Computed values

With r2SCAN+rVV10, we obtain for orthorhombic SrGeOSe<sub>2</sub> (100) (P2<sub>1</sub>2<sub>1</sub>2<sub>1</sub>) (4.6 Å film) an ionization potential of 5.72 eV.

With r2SCAN, we obtain for a neutral In monovacancy (next to 4 Sb and 2 Te) in tetragonal In<sub>2</sub>SbTe (P4/mmm) (32-atom cell, from the pure elements) (remark: doubtful) a formation energy of 0.95 eV.

Calculations on Mg2Pd5Al (Pbam) with EAM (force field) (remark: doubtful: it relaxed to a cell whose proportions differ from the given one's by over 8%) yield a V/N of 16.3 A^3/atom.

With PBEsol, we obtain for orthorhombic PtFeCaSr<sub>3</sub>O<sub>8</sub> (Amm2) a formation enthalpy of -2.16 eV per atom.